Simulation summary

Zn<sub>3</sub>Al intermetallic (space group Pm-3m, No. 221) was studied in hybrid DFT (HSE06) (remark: without LO-TO splitting), where its maximum zone-center phonon frequency (no LO-TO splitting) equals 223 cm^-1.
ilmenite LiNbO<sub>3</sub> (-0.5% isotropic strain within the (0001) plane) was studied in DFT (r2SCAN), where its ε<sub>zz</sub> (z normal to the (0001) plane) equals 0.143 %.
Within DSH, chalcopyrite BeSiN<sub>2</sub> (at a pressure of 7.5 GPa) is found to have a calculated E<sub>g</sub> (direct) of 5.734 eV.
Within DFT (r2SCAN), Mo2PtNi (space group Pmmm) is found to have a near-Fermi-level density of states (DOS, window half-width ≈ 0.2 eV) of 0.819 states/eV per atom, a mean Fermi speed of 3.648 10⁵ m/s, a direction-averaged Drude plasma frequency of 5.592 eV and a direction-averaged resistivity scaling figure of merit (ρ<sub>0λ</sub>) of 8.596 10⁻¹⁶ Ω m².